Crystal, Symmetry, Method, Result, experimental value
Br1 I11 Mg4 Pb2, No. 6, PBE+D3(BJ), ρ 5.170 g/cc; average nearest-neighbor distance ⟨dNN⟩ 2.990 angstrom; lattice parameter along the a axis 7.272 angstrom; lattice parameter b 4.209 angstrom; c-axis lattice parameter 20.99 angstrom; lattice angle β of the conventional cell 96.60 deg, -
Cr1 Mo1 O12 W2, No. 25, PBEsol, ρ 5.391 g/cc; average nearest-neighbor distance ⟨dNN⟩ 1.780 angstrom; lattice parameter along the a axis 3.712 angstrom; lattice parameter b 7.362 angstrom; c-axis lattice parameter 7.975 angstrom; average nearest-neighbor distance around Mo (CN = 5) 1.842 angstrom, -
Al3 As1 In1 P3, No. 38, PBEsol, ρ 3.398 g/cc; average nearest-neighbor distance ⟨dNN⟩ 2.412 angstrom; lattice parameter along the a axis 3.972 angstrom; lattice parameter b 7.968 angstrom; c-axis lattice parameter 11.23 angstrom; average nearest-neighbor distance around In (CN = 4) 2.528 angstrom, -
3C-SiC, No. 216, PBEsol, ρ 3.215 g/cc; average nearest-neighbor distance ⟨dNN⟩ 1.888 angstrom; average nearest-neighbor distance around C (CN = 4) 1.888 angstrom; average nearest-neighbor distance around Si (CN = 4) 1.888 angstrom, "density 3.2 g/cm³ (cubic, 298 K)"
B1 Ge2 P1 Ru8, No. 107, r2SCAN, ρ 10.09 g/cc; average nearest-neighbor distance ⟨dNN⟩ 2.281 angstrom; lattice parameter along the a axis 5.300 angstrom; c-axis lattice parameter 11.66 angstrom; average nearest-neighbor distance around P (CN = 5) 2.341 angstrom; average nearest-neighbor distance around B (CN = 5) 2.279 angstrom, -
Ge1 Mg2 N4 Si1, No. 7, LDA, ρ 3.889 g/cc; average nearest-neighbor distance ⟨dNN⟩ 1.832 angstrom; lattice parameter along the a axis 5.049 angstrom; lattice parameter b 5.352 angstrom; c-axis lattice parameter 8.212 angstrom; lattice angle β of the conventional cell 127.8 deg, -
Ge2 O8 Si1 Sn1, No. 6, PBEsol, ρ 5.983 g/cc; average nearest-neighbor distance ⟨dNN⟩ 1.870 angstrom; lattice parameter along the a axis 4.447 angstrom; lattice parameter b 2.925 angstrom; c-axis lattice parameter 8.963 angstrom; lattice angle β of the conventional cell 90.62 deg, -
LiMg2Ga, Fm-3m, PBE, ρ 2.775 g/cc; average nearest-neighbor distance ⟨dNN⟩ 2.898 angstrom; average nearest-neighbor distance around Ga (CN = 8) 2.898 angstrom, -
Bi4 Cl1 Gd2 I1 O8, No. 139, PBEsol, ρ 8.517 g/cc; average nearest-neighbor distance ⟨dNN⟩ 2.412 angstrom; lattice parameter along the a axis 5.509 angstrom; c-axis lattice parameter 18.51 angstrom; average nearest-neighbor distance around I (CN = 20) 3.682 angstrom; average nearest-neighbor distance around Cl (CN = 20) 3.680 angstrom, -
Ba2SrHf2TiO9, Cmmm, PBE, ρ 7.151 g/cc; average nearest-neighbor distance ⟨dNN⟩ 2.191 angstrom; lattice parameter along the a axis 5.833 angstrom; lattice parameter b 17.48 angstrom; c-axis lattice parameter 4.150 angstrom; average nearest-neighbor distance around Ti (CN = 6) 2.012 angstrom, -
Al4 Co6 Ta1 Ti1, No. 25, PBE, ρ 7.645 g/cc; average nearest-neighbor distance ⟨dNN⟩ 2.521 angstrom; lattice parameter along the a axis 2.948 angstrom; lattice parameter b 5.821 angstrom; c-axis lattice parameter 8.739 angstrom; average nearest-neighbor distance around Ti (CN = 8) 2.519 angstrom, -
Sr2CaAsBr3, P4/mmm, r2SCAN, ρ 3.765 g/cc; average nearest-neighbor distance ⟨dNN⟩ 3.053 angstrom; lattice parameter along the a axis 6.194 angstrom; c-axis lattice parameter 6.091 angstrom; average nearest-neighbor distance around Ca (CN = 6) 3.080 angstrom; average nearest-neighbor distance around Sr (CN = 6) 3.080 angstrom, -